Calculated properties

When a Zn atom (neighbours O at 1.95, 1.97, 1.99 and 2.05 Å; nearest metal Zn at 3.03 Å; 4.53 Å from the defect) at an O vacancy (charge +1; the missing O was bonded to 2 Ga and 2 Zn; nearest metals Ga at 1.8 Å, Zn at 1.9 Å, Ga at 2.4 Å, Zn at 2.4 Å and Ga at 3.5 Å) in amorphous In-Ga-Zn oxide (In:Ga:Zn = 1:3:6) is calculated with LAK on r2SCAN geometries (remark: a learned potential made the glass; this form is never the stable one in HSE06), the s contribution to the local spin moment in the PAW sphere is 0.001 electrons, the np↑ − np↓ within the atomic PAW sphere is 0.001 electrons and the atomic d spin population ρd within the PAW radius is 0.002 electrons.
When the reaction Ru(EtCp)(dmpd)* → Ru(EtCp)* + dmpd* on Ru(0001) precovered with 0.6 (EtCp) per nm² (1.59 nm² cell, dmpd: 2,4-dimethylpentadienyl) is calculated with optB88-vdW//rev-vdW-DF2 (remark: the same calculation in rev-vdW-DF2 missed its lab check on clean surfaces' barriers; any barrier to entering the layer is left out; only an estimate, as no saddle converged), the TS energy vs. gas-phase reactant is -0.48 eV.
We ran transition-state theory on optB88-vdW//r2SCAN+rVV10 on HfCl4 adsorbed on a full inhibitor layer of acetic acid (bound by AcOH + OH* → C2H3O2* + H2O; 3.4 per nm²) on amorphous WO3 slab with a surface OH density of 4.1 per nm², modeling the native oxide on tungsten (1.46 nm² supercell, gas pressure 10 Pa) (remark: not checked against measurements; one patch of a glass that a learned potential made; with estimated vibrations) and found that its log₁₀ of the equilibrium fractional surface coverage of the undissociated molecule at 250 °C, reactions excluded is -1.0.
We ran harmonic transition-state theory on rev-vdW-DF2 on Br–H bond cleavage in adsorbed HBr, leaving Br* and H*, on TiN(100) with mixed N/Ti termination (remark: this method missed its lab check on barriers; no saddle was found on the path; a reactant or product has no intact minimum) and found that its log₁₀(k_−1/s⁻¹), reverse step, per site with θ = 1 for each reacting adsorbate, T = 300 °C is 3.1.